Calculated properties

* adsorbed H2O2 on a bare β-Ga2O3 (010) surface, non-dissociative adsorption, θ = 0.73 nm⁻²: r²SCAN+rVV10 (remark: the surface is metastable, as it has a lower form; at best metastable, as a reacted form is lower in r2SCAN+rVV10) net Bader charge on the adsorbate 0.03 e, vacuum level shift on adsorption -0.11 eV
* Zr(NMe2)4 adsorbed on Si(111), with one H on each top Si atom, non-dissociative adsorption, θ = 0.87 nm⁻²: r²SCAN+rVV10 net Bader charge on the adsorbate 0.00 e, vacuum level shift on adsorption -0.18 eV
* Ru(EtCp)2 adsorbed on bare Si0.5Ge0.5(100), with buckled dimers (p(2×2)), coverage 0.82 per nm², intact: r²SCAN+rVV10 (remark: partly dissociated, with a bond stretched by over 18%; one random arrangement of the alloy) net Bader charge on the adsorbate -0.35 e, vacuum level shift on adsorption -1.42 eV
* GaMe3 adsorbed on hydroxylated wurtzite ZnO(0001), with 5.6 bridging OH per nm², non-dissociative adsorption, θ = 0.92 nm⁻²: r²SCAN+rVV10 (remark: the slab has an unscreened polarization field; at best metastable, as a reacted form is lower in r2SCAN+rVV10; a bond of the surface opens) net Bader charge on the adsorbate -0.06 e, vacuum level shift on adsorption 1.31 eV
* SiHOC(CH3)(CHC(CH3)(O)) adsorbed on Sc/Si-terminated ScSi(010) (axes c < a < b): rev-vdW-DF2 (remark: the program warned about an electronic state) net Bader charge on the adsorbate -1.86 e, work function change on adsorption (one adsorbate per 1.16 nm²) 0.47 eV, highest harmonic wavenumber of the adsorbate 3041 cm-1
* SiBrCl2/MoSi2(110) (tetragonal phase, Mo/Si-terminated): rev-vdW-DF2 net Bader charge on the adsorbate -0.63 e, work function change on adsorption (one adsorbate per 1.25 nm²) 0.49 eV, highest harmonic wavenumber of the adsorbate 511 cm-1
* N2 adsorbed on Ir(111) precovered with 3.9 NH per nm², 1.03 nm² cell: rev-vdW-DF2 (remark: the layer rearranges into a lower form than its reference; the search may have missed a lower arrangement of the layer) net Bader charge on the adsorbate -0.24 e, work function change on adsorption 0.17 eV, highest harmonic wavenumber of the adsorbate 2113 cm-1
* Ti(HI)N adsorbed on N/Ti-terminated TiN(100): rev-vdW-DF2 net Bader charge on the adsorbate -0.24 e, work function change on adsorption (one adsorbate per 1.07 nm²) 0.57 eV, highest harmonic wavenumber of the adsorbate 1396 cm-1
* CoCp2 adsorbed on dried amorphous SiO2, with strained, exposed Si and 1.4 free OH per nm², non-dissociative adsorption, θ = 0.69 nm⁻²: r²SCAN+rVV10 (remark: one small patch, and a learned potential made the glass; the surface is metastable, as it has a lower form) net Bader charge on the adsorbate 0.15 e, vacuum level shift on adsorption -1.49 eV, magnitude of the adsorbate's Hirshfeld spin moment 0.91 μB
* BCl3 adsorbed on bare α-Al2O3(0001), coverage 0.73 per nm², intact: r²SCAN+rVV10 (remark: at best metastable, as a reacted form is lower in r2SCAN+rVV10; a bond of the surface opens) net Bader charge on the adsorbate -0.05 e, vacuum level shift on adsorption 0.08 eV
* CHF3 on θ = 0.5 ML O (threefold hollows, 2×1) on Mo(110), non-dissociative adsorption, θ = 0.89 nm⁻²: r²SCAN+rVV10 net Bader charge on the adsorbate -0.03 e, work function change on adsorption -0.08 eV
* octafluorocyclobutane adsorbed on Ge(100)-(2×1), with one Cl on each dimer atom, non-dissociative adsorption, θ = 0.78 nm⁻²: r²SCAN+rVV10 net Bader charge on the adsorbate -0.02 e, vacuum level shift on adsorption -0.02 eV
* CH3CO adsorbed on Rh(211): rev-vdW-DF2 net Bader charge on the adsorbate -0.20 e, work function change on adsorption (one adsorbate per 1.07 nm²) -0.36 eV, highest harmonic wavenumber of the adsorbate 3035 cm-1
* NH2N adsorbed on HfN(100) exposing both Hf and N atoms: rev-vdW-DF2 net Bader charge on the adsorbate -1.05 e, work function change on adsorption (one adsorbate per 1.03 nm²) -0.08 eV, highest harmonic wavenumber of the adsorbate 3375 cm-1
* SiICH2CHCH2 adsorbed on NiSi(111) exposing both Ni and Si atoms: rev-vdW-DF2 (remark: the surface itself rearranges) net Bader charge on the adsorbate -1.13 e, work function change on adsorption (one adsorbate per 1.16 nm²) -0.26 eV, highest harmonic wavenumber of the adsorbate 3000 cm-1
* AsH3 adsorbate on a hydroxylated monoclinic ZrO2(-111) surface with a bridging OH coverage of 4.5 per nm², non-dissociative adsorption, θ = 0.75 nm⁻²: r²SCAN+rVV10 net Bader charge on the adsorbate 0.05 e, vacuum level shift on adsorption -0.19 eV
* InCl3 on amorphous InGaZnO4 with 6.9 OH/nm², non-dissociative adsorption, θ = 0.86 nm⁻²: r²SCAN+rVV10 (remark: partly dissociated, with a bond stretched by over 18%; one small patch, and a learned potential made the glass; the surface is metastable, as it has a lower form; a bond of the surface opens) net Bader charge on the adsorbate -0.07 e, vacuum level shift on adsorption 0.65 eV
* RuO/Ru(0001) adsorption system: rev-vdW-DF2 net Bader charge on the adsorbate -0.08 e, work function change on adsorption (one adsorbate per 1.02 nm²) 0.62 eV, highest harmonic wavenumber of the adsorbate 908 cm-1
* Ru(EtCp)2 adsorbed on hydroxylated bixbyite Y2O3(111), with 3.1 bridging OH per nm², coverage 0.52 per nm², intact: r²SCAN+rVV10 net Bader charge on the adsorbate -0.06 e, vacuum level shift on adsorption -0.16 eV
* SiH4 adsorbed on GaN(10-10), with one OH on each top Ga and one H on each top N, coverage 1.01 per nm², intact: r²SCAN+rVV10 net Bader charge on the adsorbate 0.01 e, vacuum level shift on adsorption -0.02 eV
* EtSH adsorbed on bare Pd(111), coverage 0.95 per nm², intact: r²SCAN+rVV10 net Bader charge on the adsorbate 0.18 e, work function change on adsorption -1.12 eV
* thiophene adsorbed on fluorinated monoclinic HfO2(-111), with 18.3 F per nm², non-dissociative adsorption, θ = 0.76 nm⁻²: r²SCAN+rVV10 (remark: the surface is metastable, as it has a lower form; a bond of the surface opens) net Bader charge on the adsorbate 0.10 e, vacuum level shift on adsorption -0.29 eV
* RhHCl2 adsorbed on RhAl(110) exposing both Al and Rh atoms: rev-vdW-DF2 net Bader charge on the adsorbate -1.65 e, work function change on adsorption (one adsorbate per 1.01 nm²) 0.27 eV, highest harmonic wavenumber of the adsorbate 1464 cm-1
* SiH4 on θ = 0.5 ML O (threefold hollows, 2×1) on W(110), non-dissociative adsorption, θ = 0.88 nm⁻²: r²SCAN+rVV10 (remark: at best metastable, as a reacted form is lower in r2SCAN+rVV10) net Bader charge on the adsorbate 0.05 e, work function change on adsorption -0.47 eV